Computed values

Within r2SCAN meta-GGA, V_O–2H complex in low-density a-InGaZnO₄ (5.53 g/cm³) (EF at the conduction band edge, referenced to half the total energies of O₂ and H₂) (remark: a learned potential made the glass; not checked against measurements) is found to have a standard deviation of the formation energy over sites, charge state +2 of 0.37 eV and a standard deviation of the formation energy over sites, charge state 0 of 0.46 eV.
an O vacancy in amorphous In-Ga-Zn oxide (In:Ga:Zn = 2:1:2) (Fermi level at the conduction band minimum, against ½O2) was studied in r2SCAN meta-GGA (remark: a learned potential made the glass; not checked against measurements; some of its traps are shallow in r2SCAN, and may ionise in a larger cell), where its standard deviation of the formation energy over sites, charge state 0 equals 0.35 eV.
Cl on O's site in amorphous In-Ga-Zn oxide (In:Ga:Zn = 5:1:6) (Fermi level at the conduction band minimum, against ½Cl2 and ½O2) was studied in HSE06 (relaxed in HSE06) (remark: a learned potential made the glass; not checked against measurements; some sites trap no further electrons), where its standard deviation of the formation energy over sites, charge state +1 equals 0.37 eV.
Within HSE06 (relaxed in HSE06), substitutional N at the O site in a-InGaZnO with In:Ga:Zn = 10:1:1 (EF at the conduction band edge, referenced to half the total energies of N₂ and O₂) (remark: a learned potential made the glass; not checked against measurements, and a related check on crystals missed) is found to have a standard deviation of the formation energy over sites, charge state -1 of 0.31 eV.
Within r2SCAN meta-GGA, O-site F in amorphous In-Ga mixed oxide ([In]:[Ga] = 1:1) (EF at the conduction band edge, referenced to half the total energies of F₂ and O₂) (remark: a learned potential made the glass; not checked against measurements; some sites trap no further electrons; some of its traps are shallow in r2SCAN, and may ionise in a larger cell) is found to have a standard deviation of the formation energy over sites, charge state -1 of 0.56 eV.
Within r2SCAN meta-GGA, oxygen vacancy (V_O) in amorphous indium gallium zinc oxide with In:Ga:Zn = 1:1:4 (Fermi energy at EC, chemical potential set by ½O₂) (remark: a learned potential made the glass; not checked against measurements) is found to have a standard deviation of the formation energy over sites, charge state +2 of 0.60 eV.
amorphous In₂O₃ containing an F_i defect (Fermi energy at EC, chemical potential set by ½F₂) was studied in DD-PBE0 (remark: a learned potential made the glass; not checked against measurements), where its standard deviation of the formation energy over sites, charge state -1 equals 0.31 eV.
Within DD-PBE0, O-site N in amorphous In-Zn mixed oxide ([In]:[Zn] = 2:1) (EF at the conduction band edge, referenced to half the total energies of N₂ and O₂) (remark: a learned potential made the glass; not checked against measurements, and a related check on crystals missed; a single hole may be bound too weakly) is found to have a standard deviation of the formation energy over sites, charge state 0 of 0.21 eV.
substitutional N at the O site in a-InGaZnO with In:Ga:Zn = 4:1:1 (EF at the conduction band edge, referenced to half the total energies of N₂ and O₂) was studied in HSE06 hybrid DFT (remark: a learned potential made the glass; not checked against measurements, and a related check on crystals missed; a single hole may be bound too weakly), where its standard deviation of the formation energy over sites, charge state 0 equals 0.20 eV.
substitutional Cl at the O site in a-InGaZnO with In:Ga:Zn = 1:1:2 (EF at the conduction band edge, referenced to half the total energies of Cl₂ and O₂) was studied in r2SCAN meta-GGA (remark: a learned potential made the glass; not checked against measurements), where its standard deviation of the formation energy over sites, charge state +1 equals 0.42 eV.
H_O in a-InZnO (In:Zn = 1:5) (EF at the conduction band edge, referenced to half the total energies of O₂ and H₂) was studied in HISS (remark: a learned potential made the glass; not checked against measurements; some of its traps are shallow in r2SCAN, and may ionise in a larger cell), where its standard deviation of the formation energy over sites, charge state -1 equals 0.66 eV.
a V_O filled by two H in amorphous In-Ga-O, In:Ga = 2:1 (EF at the conduction band edge, referenced to half the total energies of O₂ and H₂) was studied in HISS (remark: a learned potential made the glass; not checked against measurements), where its standard deviation of the formation energy over sites, charge state +2 equals 0.41 eV and its standard deviation of the formation energy over sites, charge state 0 equals 0.22 eV.
Within DD-PBE0, a-In-Ga-O (In:Ga = 1:2) containing an H_i defect (Fermi energy at EC, chemical potential set by ½H₂) (remark: a learned potential made the glass; not checked against measurements; some of its traps are shallow in r2SCAN, and may ionise in a larger cell) is found to have a standard deviation of the formation energy over sites, charge state -1 of 0.40 eV.
Within HISS, interstitial H in amorphous In-Ga oxide (In:Ga = 1:5) (Fermi level at the conduction band minimum, against ½H2) (remark: a learned potential made the glass; not checked against measurements) is found to have a standard deviation of the formation energy over sites, charge state +1 of 0.31 eV and a standard deviation σ of the site-resolved formation energies at charge -1 (hydridic H only at charge -1) of 0.31 eV.
Within r2SCAN meta-GGA, an O vacancy occupied by a single H atom in amorphous In-Ga-Zn-O (In:Ga:Zn = 3:2:1) (EF at the conduction band edge, referenced to half the total energies of O₂ and H₂) (remark: a learned potential made the glass; not checked against measurements; some of its traps are shallow in r2SCAN, and may ionise in a larger cell) is found to have a standard deviation of the formation energy over sites, charge state -1 of 0.43 eV.